{"compound": "bare TiN(100)", "system": "reaction [C2H5S]* + Ru(tmm)(CO)3 → [C2H5S]Ru(tmm)(CO)2* + CO (Ru(tmm)(CO)3 = tricarbonyl(trimethylenemethane)ruthenium) at a full inhibitor layer of ethanethiol (bound by EtSH → C2H5S* + ½ H2; 5.0 per nm²), 1.78 nm² cell, gas at 10 Pa", "method": "transition-state theory on rev-vdW-DF2//r²SCAN+rVV10", "remark": "not checked against measurements; an unconfirmed saddle; other bonds change too; with estimated vibrations", "base-10 logarithm of the reverse rate coefficient in s⁻¹ at 250 °C": 6.6, "log10 γ (γ = reaction probability per collision) at 250 °C": -24.6}
{"compound": "bare W(110)", "system": "reaction HfCp(NMe2)3 → C11H22HfN3* + H* (by C-H scission; HfCp(NMe2)3 = (cyclopentadienyl)tris(dimethylamido)hafnium) at a full inhibitor layer of 1,2,4-triazole (bound by triazole → C2H3N3*; 2.7 per nm²), 1.48 nm² cell, gas at 10 Pa", "method": "transition-state theory on rev-vdW-DF2//r²SCAN+rVV10", "remark": "not checked against measurements; a product has no bond to the surface, and might desorb; with estimated vibrations", "base-10 logarithm of the reverse rate coefficient in s⁻¹ at 250 °C": 11.0}
{"compound": "α-cristobalite SiO₂(101) surface with a single-silanol density of 4.9 nm⁻²", "system": "reaction O-H* + RuO4 → O-RuO3(OH)*, supercell area 1.63 nm², p_gas = 10 Pa", "method": "transition-state theory on ωB97M-V//r²SCAN+rVV10", "remark": "r2SCAN+rVV10 missed its lab check on sticking probabilities; its electronic state is in doubt", "base-10 logarithm of the reverse rate coefficient in s⁻¹ at 250 °C": 9.9}
{"compound": "bare Ru(0001) surface", "system": "reaction MoCl5 → MoCl4* + Cl* at a full inhibitor layer of acetylacetone (enol) (bound by Hacac → C5H7O2* + ½ H2; 2.5 per nm²), supercell area 1.57 nm², p_gas = 10 Pa", "method": "transition-state theory on rev-vdW-DF2//r²SCAN+rVV10", "remark": "not checked against measurements; from a constrained structure, not a true saddle; its electronic state is in doubt; the inhibitors move aside, over an unknown barrier; the rate leaves out the wait in a deeper state, so may be far too fast; the top may be a constrained point on the way into the layer; with estimated vibrations", "base-10 logarithm of the reverse rate coefficient in s⁻¹ at 400 °C": -8.3, "log10 γ (γ = reaction probability per collision) at 400 °C": -0.2}